Computed values

| compound | space group | system | functional | remark | result |
|---|---|---|---|---|---|
| Mo4Cr2CN5 | P3m1 | biaxially strained by -1.2% in the (0001) plane | SevenNet-0 (machine-learned potential) | - | elastic strain energy 3.328 meV/atom; ⟨σ_∥⟩ (tension positive) -4.928 GPa |
| H2HgSnO4 | Pmc21 | biaxially strained by +2% in the (001) plane | GGA-PBEsol | - | elastic strain energy 4.034 meV/atom; ⟨σ_∥⟩ (tension positive) 3.133 GPa |
| CsRbPdIBr5 | Imm2 | under +1.5% shear between [010] and [100] | GGA-PBEsol | - | elastic strain energy 0.152 meV/atom; stress in shear 0.100 GPa |
| 2H-WSe2 | P63/mmc | -2.4% biaxial strain in the (0001) plane | PBE+D3(BJ) | - | elastic strain energy 18.12 meV/atom; ⟨σ_∥⟩ (tension positive) -6.207 GPa |
| BaSrTi2O6 | P4mm | -1% biaxial strain in the (110) plane | PET-OMAD-S (machine-learned potential) | - | elastic strain energy 2.251 meV/atom; ⟨σ_∥⟩ (tension positive) -2.958 GPa |
| Co5Pt2Cu | P3m1 | +1.5% (0001) biaxial strain, out-of-plane dimension fixed | PET-OMat-S (machine-learned potential) | - | elastic strain energy 8.122 meV/atom; ⟨σ_∥⟩ (tension positive) 6.672 GPa |
| Y4Pd4AlBi | P4/m | +1.5% [100] uniaxial strain | MACE-MPA-0 (machine-learned potential) | - | elastic strain energy 0.780 meV/atom; axial stress under uniaxial loading (tensile positive) 0.733 GPa |
| high quartz (silica) | - | biaxially strained by +1.2% in the (0001) plane | non-SCC DFTB (tight binding) | - | elastic strain energy 1.620 meV/atom; ⟨σ_∥⟩ (tension positive) 1.660 GPa |
| CoNi2Cu | C2/m | biaxially strained by -1% in the (001) plane | PET-OMat-S (machine-learned potential) | - | elastic strain energy 2.014 meV/atom; ⟨σ_∥⟩ (tension positive) -2.993 GPa |
| anatase TiO2 | I41/amd | -1% biaxial strain in the (001) plane | GFN1-xTB (tight binding) | - | elastic strain energy 1.400 meV/atom; ⟨σ_∥⟩ (tension positive) -2.186 GPa |
| Mo2Ag2Cu | I4mm | +4.5% shear strain between [100] and [001] | EAM (force field) | - | elastic strain energy 6.290 meV/atom; stress in shear 2.710 GPa |
| B2 CuZr | - | biaxially strained by -2% in the (111) plane | PET-OMat-S (machine-learned potential) | - | elastic strain energy 7.884 meV/atom; ⟨σ_∥⟩ (tension positive) -3.609 GPa |
| SnSiO4 | Cc | under +1.8% shear between [010] and [001] | MACE-MPA-0 (machine-learned potential) | - | elastic strain energy 0.336 meV/atom; stress in shear 0.323 GPa |
| Ba3Si4 | P42/mnm | biaxially strained by +0.75% in the (110) plane | PET-MAD-S 1.6+D3(BJ) (machine-learned potential) | - | elastic strain energy 0.834 meV/atom; ⟨σ_∥⟩ (tension positive) 0.581 GPa |
| CsHgSbSe3 | Cmc21 | biaxially strained by +2% in the (100) plane | PET-OMat-S (machine-learned potential) | - | elastic strain energy 2.112 meV/atom; ⟨σ_∥⟩ (tension positive) 0.484 GPa |
| LiAg3 | P63/mmc | +2% biaxial strain in the (0001) plane | MS2 | doubtful: it includes the strain energy of another functional's geometry | elastic strain energy 3.458 meV/atom |
| HfNbSi2O8 | P2 | -3.6% uniaxial strain along [100], other dimensions held | GGA-PBE | doubtful | elastic strain energy 10.31 meV/atom |
| RuCoAl2 | Fm-3m | -2.4% strain along [111], no Poisson relaxation | PET-OMat-S (machine-learned potential) | - | elastic strain energy 8.433 meV/atom; axial stress under uniaxial loading (tensile positive) -9.255 GPa |
| HfZr2TiO8 | Cmmm | -1% biaxial strain in the (001) plane | GGA-PBE | - | elastic strain energy 2.849 meV/atom; ⟨σ_∥⟩ (tension positive) -3.440 GPa |
| Ag2CuIn | P3m1 | biaxially strained by -1.5% in the (0001) plane | GGA-PBEsol | - | elastic strain energy 3.238 meV/atom; ⟨σ_∥⟩ (tension positive) -2.063 GPa |
| PbSiF6 | R-3 | +0.5% biaxial strain in the (10-10) plane | SevenNet-0 (machine-learned potential) | - | elastic strain energy 0.085 meV/atom; ⟨σ_∥⟩ (tension positive) 0.167 GPa |
| Pt2Ni3Cu5 | C2/m | +3% [100] uniaxial strain | GGA-PBE | - | elastic strain energy 6.778 meV/atom; axial stress under uniaxial loading (tensile positive) 5.639 GPa |
| SrAl2Si2 | P-3m1 | +3% (0001) biaxial strain, out-of-plane dimension fixed | PET-MAD-S 1.6 (machine-learned potential) | - | elastic strain energy 18.32 meV/atom; ⟨σ_∥⟩ (tension positive) 4.003 GPa |
| Y2ScAlN4 | R-3m | biaxially strained by +1% in the (10-10) plane | r²SCAN | - | elastic strain energy 2.753 meV/atom; ⟨σ_∥⟩ (tension positive) 3.536 GPa |
| scheelite-type potassium perruthenate | - | +4.5% (110) biaxial strain, out-of-plane dimension fixed | SevenNet-0 (machine-learned potential) | - | elastic strain energy 6.863 meV/atom; ⟨σ_∥⟩ (tension positive) 1.095 GPa |
| ZrTi3O8 | Immm | biaxially strained by -1% in the (001) plane | rigid-ion Morse (force field) | - | elastic strain energy 4.082 meV/atom; ⟨σ_∥⟩ (tension positive) -6.020 GPa |
| K3Ta2NbO9 | P4/mmm | under +6.75% shear between [100] and [001] | GGA-PBE | - | elastic strain energy 18.71 meV/atom; stress in shear 6.904 GPa |
| InBNSb | P3m1 | +0.75% biaxial strain in the (11-20) plane | r²SCAN | doubtful: it includes the strain energy of another functional's geometry | elastic strain energy 0.501 meV/atom |
| gallium(II) sulfide (GaS) | - | 2D sheet, biaxial in-plane strain ε = -1.2% | RPBE | - | elastic strain energy 2.882 meV/atom; average in-plane stress (tensile positive) -1.163 N/m |
| Cd3Hg2S2Te3 | Cm | -1.5% biaxial strain in the (001) plane | LDA | - | elastic strain energy 2.097 meV/atom; ⟨σ_∥⟩ (tension positive) -0.769 GPa |
| α-gallium | - | biaxially strained by -0.5% in the (100) plane | GGA-PBE | doubtful: the k-mesh, or the interpolation on it, may be too coarse | elastic strain energy 0.292 meV/atom; ⟨σ_∥⟩ (tension positive) -0.519 GPa |
| CdZn5O6 | Cm | +0.8% [001] uniaxial strain | GGA-PBEsol | - | elastic strain energy 0.199 meV/atom; axial stress under uniaxial loading (tensile positive) 0.721 GPa |